Simulation summary

Q: What does hybrid DFT (HSE06) give for a defect pair of a Cl dopant on a C site and the O interstitial (Cl_C–O_i) in 4H-silicon carbide (4H polytype, charge 0, spin 1/2, on the quasi-cubic site of C, about Cs symmetry, nucleus: Si with 4 C at 1.87 to 1.90 Å and 1 Si at 2.59 Å, 2.59 Å from the atom with the most spin, mean of 2 alike) (remark: rough, as it's sensitive to the k-mesh; the isotropic part lacks core polarization)?
A: The isotropic ²⁹Si hyperfine coupling a is -20.4 MHz and the axial ²⁹Si hyperfine coupling b (A∥ = a + 2b) is -1.64 MHz.

Task: estimate the hybrid DFT (HSE06) result for a defect pair of Al on a lattice site and the Fe interstitial (Al_Si–Fe_i) in diamond cubic silicon (Fd-3m) (charge 0, spin 3/2, about Cs symmetry, nucleus: Si with 4 Si at 2.36 to 2.42 Å and 1 Fe at 2.72 Å, 2.72 Å from the atom with the most spin, mean of 2 alike) (remark: the isotropic part lacks core polarization).
Answer: isotropic ²⁹Si hyperfine coupling a -7.16 MHz and axial ²⁹Si hyperfine coupling b (A∥ = a + 2b) -1.01 MHz

Task: estimate the r2SCAN on HSE06 geometries result for a defect pair of a C dopant on a Si site and a P dopant on a Si site (C_Si–P_Si) in β-silicon nitride (P63/m) (charge 0, spin 1/2, about C1 symmetry, nucleus: Si with 4 N at 1.73 to 1.77 Å, 3.0 Å from the atom with the most spin) (remark: the isotropic part lacks core polarization).
Answer: isotropic ²⁹Si hyperfine coupling a -77.1 MHz and axial ²⁹Si hyperfine coupling b (A∥ = a + 2b) -4.02 MHz

Q: What does r2SCAN on HSE06 geometries give for a vacancy of O next to a vacancy of Si in alpha-quartz SiO2 (P3221) (charge -1, spin 1/2, about C1 symmetry, nucleus: Si with 4 O at 1.60 to 1.65 Å, 3.74 Å from the atom with the most spin) (remark: the isotropic part lacks core polarization)?
A: The isotropic ²⁹Si hyperfine coupling a is 9.87 MHz and the axial ²⁹Si hyperfine coupling b (A∥ = a + 2b) is -3.28 MHz.

Task: estimate the PBEsol on HSE06 geometries result for the Hf vacancy (V_Hf) in hafnon (hafnium orthosilicate) (charge -3, spin 1/2, about Cs symmetry, nucleus: Si with 4 O at 1.60 to 1.69 Å, 1.69 Å from the atom with the most spin) (remark: this charge is never the stable one; the isotropic part lacks core polarization).
Answer: isotropic ²⁹Si hyperfine coupling a 26.0 MHz and axial ²⁹Si hyperfine coupling b (A∥ = a + 2b) -0.62 MHz

Q: What does PBEsol on HSE06 geometries give for a Si dopant on a N site (Si_N) in wurtzite aluminum nitride (charge +1, spin 1, about Cs symmetry, nucleus: Si with 4 Al at 2.26 to 2.41 Å, part of the defect and with the most spin) (remark: the isotropic part lacks core polarization)?
A: The isotropic ²⁹Si hyperfine coupling a is -40.9 MHz and the axial ²⁹Si hyperfine coupling b (A∥ = a + 2b) is 34.0 MHz.

Q: What does DD-PBE0 on HSE06 geometries give for a defect pair of the Si vacancy and the H interstitial (V_Si–H_i) in zinc blende SiGe (an ordered alloy, charge -1, spin 1, about C3v symmetry, nucleus: Si with 4 Ge at 2.40 Å, 2.4 Å from the atom with the most spin, mean of 3 alike) (remark: the isotropic part lacks core polarization)?
A: The isotropic ²⁹Si hyperfine coupling a is -2.22 MHz and the axial ²⁹Si hyperfine coupling b (A∥ = a + 2b) is -1.02 MHz.